DFT results

- low-density a-InGaZnO$_4$ model with ρ = 5.53 g·cm⁻³, O atom (neighbours Ga at 1.98 Å (which has 4 O), Zn at 2.01 Å (4 O), In at 2.09 Å (5 O), Zn at 2.22 Å (5 O); 2.31 Å from the defect) at an O vacancy holding one H (charge -1; as H on metal; the missing O was bonded to 2 In and 1 Ga; nearest metals In at 1.4 Å, In at 2.1 Å, Ga at 2.7 Å, Ga at 3.2 Å and Zn at 3.2 Å): HSE06 ΔSCF on r2SCAN geometries (remark: not checked against measurements; a learned potential made the glass; it may ionize in a larger cell; metals trap two of the electrons, and in HSE06 such forms are almost never as stable as charge +1; without the cell's charged background, about 0.2 eV higher per unit of positive charge) O 1s core-level binding energy shift relative to the O average in the defect-free film -0.58 eV
- dehydrated a-SiO$_2$ (strained, exposed Si sites, 1.4 free OH nm⁻²), O atom (bonded to H and C, and to Si of the surface) of intact adsorbed BuOH, adsorbed at an areal density of 0.69/nm²: HSE06 ΔSCF on r2SCAN+rVV10 geometries (remark: not checked against measurements; one small patch, and a learned potential made the glass; the surface is metastable, as it has a lower form) core-level O 1s binding-energy shift (relative to O bonded to H and C in gaseous BuOH) 2.41 eV